At the DFT (PBEsol) level, LiZn4AlSi6S6 (Cmc21) shows a bulk modulus B0 of 70 GPa.
At the r2SCAN meta-GGA level, Pd₈Te(301) (I4/mmm, #139) shows a r²SCAN adsorption energy E_ads of molecularly adsorbed CH₄ of -0.11 eV.
At the r2SCAN meta-GGA level, the (20-21) surface of Sc2GeSe (P63/mmc) shows an E_surf of 1.07 J/m^2.
According to r2SCAN meta-GGA, Hf₂PtAuAlN (P3m1, #156) has a shear modulus G of 56 GPa and a Young's modulus of 150 GPa.